{"formula": "hexagonal Pd12Ca", "sg": "P6/mmm, no. 191", "case": "Co incorporated on the Pd sublattice (Co_{Pd}) (10-fold site), on 1 of 36 sublattice sites", "xc": "r²SCAN+rVV10", "electronic DOS in a window of about ±0.4 eV centered on the Fermi energy [states/eV per atom]": 1.238, "DOS spin polarization near EF [%]": -13.78, "largest local magnetic moment (spin contribution) [μB]": 2.418}
{"formula": "Ca2Cu3InGa4", "sg": "P-4m2", "case": "Pb substituting for In, 1 in 4", "xc": "r2SCAN", "substitutional energy [eV]": 0.51}
{"formula": "Sn4Si4CGe7", "sg": "Pm", "xc": "LDA", "electronic DOS in a window of about ±0.4 eV centered on the Fermi energy [states/eV per atom]": 0.081}
{"formula": "rhombohedral Mo3Zr3N4", "sg": "R32, no. 155", "case": "neutral H at an interstitial site (H_{i}), 40-atom host supercell", "xc": "r2SCAN", "maximum change in position of a host atom [angstrom]": 0.033}
{"formula": "tetragonal ordered Hg0.5Zn0.5Se0.75Te0.25", "sg": "P-4m2, no. 115", "case": "neutral Zn on the Se site (Zn_{Se}) (next to 4 Zn), 32-atom supercell, referenced to the pure elements", "xc": "r2SCAN", "E_f [eV]": 4.15}
{"formula": "orthorhombic Pd3Ge", "sg": "Pnma, no. 62", "case": "(010) surface, t_film = 3.9 Å", "xc": "PBEsol", "electronic DOS in a window of about ±0.2 eV centered on the Fermi energy [states/eV per atom]": 0.506}
{"formula": "orthorhombic Pd5V", "sg": "Cmmm, no. 65", "xc": "r2SCAN", "cell volume per atom [A^3/atom]": 14.7}
{"formula": "hexagonal Sn3Ni2IrLa3", "sg": "P-62m, no. 189", "case": "(10-10) surface, t_film = 12.8 Å", "xc": "HSE06", "remark": "doubtful: it includes the strain energy of another functional's geometry", "surface energy per unit area [J m⁻²]": 1.11}
{"formula": "triclinic In6N2PAs3", "sg": "P1, no. 1", "case": "neutral P on the As site (P_{As}) (site 2 of 3), 24-atom host supercell", "xc": "PBEsol", "computed highest occupied to lowest unoccupied eigenvalue gap [eV]": 0.000}
{"formula": "YRh2Sn", "sg": "P63/mmc", "case": "neutral Y vacancy, 32-atom cell", "xc": "PBEsol", "electronic DOS in a window of about ±0.4 eV centered on the Fermi energy [states/eV per atom]": 0.747}
{"formula": "CaCu8As4", "sg": "I4/m", "case": "neutral Cu vacancy (11-fold site), 26-atom cell, from the pure elements", "xc": "SevenNet-0 (machine-learned potential)", "E_f [eV]": 0.30}
{"formula": "orthorhombic PtIrSc2", "sg": "Cmmm, no. 65", "case": "neutral Pt monovacancy (V_{Pt}), 32-atom host supercell", "xc": "r2SCAN", "average nearest-neighbor outward relaxation at the defect site [angstrom]": -0.060, "maximum change in position of a host atom [angstrom]": 0.060}
{"formula": "Na2CuAs", "sg": "Cmcm", "xc": "SOGGA", "cell volume per atom [A^3/atom]": 20.4}
{"formula": "AlB2-type YB2", "case": "Ti incorporated on the Y sublattice (Ti_{Y}), on 1 of 8 sublattice sites", "xc": "HSE06", "remark": "doubtful: it includes the strain energy of another functional's geometry", "substitutional energy [eV]": -0.51}
{"formula": "tetragonal ordered Ta0.8Nb0.2Ir", "sg": "P4/mmm, no. 123", "xc": "PET-OMat-S (machine-learned potential)", "cell volume per atom [A^3/atom]": 16.2}
{"formula": "tetragonal ordered In0.8Al0.2As", "sg": "I-4, no. 82", "case": "(100) surface, t_film = 9.5 Å", "xc": "HSE06", "electron affinity [eV]": 3.57}
{"formula": "rhombohedral Pb2HgSr4", "sg": "R-3m, no. 166", "case": "K incorporated on the Sr sublattice (K_{Sr}) (7-fold site), on 1 of 16 sublattice sites", "xc": "r2SCAN", "substitutional energy [eV]": 1.36}
{"formula": "trigonal ZnHg2Mg3Te6", "sg": "P3m1, no. 156", "case": "As incorporated on the Te sublattice (As_{Te}) (next to 4 Hg), on 1 of 18 sublattice sites", "xc": "HSE06", "remark": "doubtful: a missing or small moment may come from starting with too little spin, or none", "total spin moment per cell [μB]": 0.000, "largest local magnetic moment (spin contribution) [μB]": 0.000}
{"formula": "triclinic CuMg2TeO6", "sg": "P1, no. 1", "case": "neutral Mg monovacancy (V_{Mg}) (6-fold site), 30-atom supercell, referenced to the pure elements", "xc": "MACE-MPA-0 (machine-learned potential)", "remark": "doubtful", "E_f [eV]": 7.13}
{"formula": "monoclinic TiLi2O3", "sg": "C2/c, no. 15", "xc": "r2SCAN", "cell volume per atom [A^3/atom]": 8.6}
{"formula": "tetragonal AlHf2Ge4", "sg": "P-4m2, no. 115", "case": "W incorporated on the Hf sublattice (W_{Hf}), on 1 of 8 sublattice sites", "xc": "optB88-vdW", "electronic DOS in a window of about ±0.4 eV centered on the Fermi energy [states/eV per atom]": 0.288}
{"formula": "tetragonal NbTiBa2O6", "sg": "P4/mmm, no. 123", "xc": "r2SCAN", "electronic DOS in a window of about ±0.4 eV centered on the Fermi energy [states/eV per atom]": 0.224}
{"formula": "Sc8As3SeS4", "sg": "R-3m", "case": "I substituting for S (site 1 of 2), 1 in 8", "xc": "MGGAC", "electronic DOS in a window of about ±0.4 eV centered on the Fermi energy [states/eV per atom]": 0.450}
{"formula": "rhombohedral Bi4Pd5Mg4", "sg": "R3m, no. 160", "xc": "optB86b-vdW", "electronic DOS in a window of about ±0.4 eV centered on the Fermi energy [states/eV per atom]": 0.356}